{"formula": "Tl3NpSn2S6", "sg": "C2/m", "case": "237Np Mössbauer spectrum", "xc": "r2SCAN+rVV10", "isomer shift against NpAl2 (Np) [mm/s]": -6}
{"formula": "LiPbNpO5", "sg": "C2/c", "case": "237Np Mössbauer spectrum", "xc": "DFT (r2SCAN)", "isomer shift against NpAl2 (Np) [mm/s]": -82, "quadrupole coupling (Np) [mm/s]": 120.71, "field gradient Vzz (Np) [×10²¹ V/m²]": 61.7, "field gradient's asymmetry (Np)": 0.98}
{"formula": "Rb2NpO2Cl4", "sg": "C2/m", "case": "237Np nuclear gamma resonance (NGR) spectrum", "xc": "DFT (r2SCAN)", "isomer shift against NpAl2 (Np) [mm/s]": -45}
{"formula": "Tl3U2NpSe6", "sg": "C2/m", "case": "237Np nuclear gamma resonance (NGR) spectrum", "xc": "r2SCAN+rVV10", "isomer shift against NpAl2 (Np) [mm/s]": 24}
{"formula": "Rb3NpSe4", "sg": "P2/c", "case": "237Np Mössbauer spectrum", "xc": "r2SCAN+rVV10", "isomer shift against NpAl2 (Np) [mm/s]": -13}
{"formula": "K4InNp3Se8", "sg": "R-3m", "case": "237Np nuclear gamma resonance (NGR) spectrum", "xc": "r2SCAN+rVV10", "isomer shift against NpAl2 (Np) [mm/s]": 22}
{"formula": "K2NpHfO6", "sg": "Fm-3m", "case": "237Np nuclear gamma resonance (NGR) spectrum", "xc": "DFT (r2SCAN)", "isomer shift against NpAl2 (Np) [mm/s]": -63, "quadrupole coupling (Np) [mm/s]": 0.00}
{"formula": "Na2SrNpF8", "sg": "I-4m2", "case": "237Np nuclear gamma resonance (NGR) spectrum", "xc": "DFT (r2SCAN)", "isomer shift against NpAl2 (Np) [mm/s]": -5}
{"formula": "NaTl3Np2Te6", "sg": "C2/m", "case": "237Np nuclear gamma resonance (NGR) spectrum", "xc": "r2SCAN+rVV10", "isomer shift against NpAl2 (Np) [mm/s]": 5}
{"formula": "Na2Sr3NpO6", "sg": "C2/m", "case": "237Np nuclear gamma resonance (NGR) spectrum", "xc": "DFT (r2SCAN)", "isomer shift against NpAl2 (Np) [mm/s]": -8}
{"formula": "Ag3NpI2Br6", "sg": "C2/m", "case": "237Np nuclear gamma resonance (NGR) spectrum", "xc": "DFT (r2SCAN)", "isomer shift against NpAl2 (Np) [mm/s]": -1}
{"formula": "K3Sc3NpS8", "sg": "R-3m", "case": "237Np nuclear gamma resonance (NGR) spectrum", "xc": "r2SCAN+rVV10", "isomer shift against NpAl2 (Np) [mm/s]": -5}
{"formula": "Np2Rh2In", "sg": "P4/mbm", "case": "237Np nuclear gamma resonance (NGR) spectrum", "xc": "DFT (r2SCAN)", "isomer shift against NpAl2 (Np) [mm/s]": -7}
{"formula": "Cs3RbNp2Se6", "sg": "C2/m", "case": "237Np nuclear gamma resonance (NGR) spectrum", "xc": "r2SCAN+rVV10", "isomer shift against NpAl2 (Np) [mm/s]": 1}
{"formula": "K3NpO2F5", "sg": "I4_1/amd", "case": "237Np nuclear gamma resonance (NGR) spectrum", "xc": "DFT (r2SCAN)", "isomer shift against NpAl2 (Np) [mm/s]": -54}
{"formula": "Fr2NpI6", "sg": "Fm-3m", "case": "237Np nuclear gamma resonance (NGR) spectrum", "xc": "DFT (r2SCAN)", "isomer shift against NpAl2 (Np) [mm/s]": 2}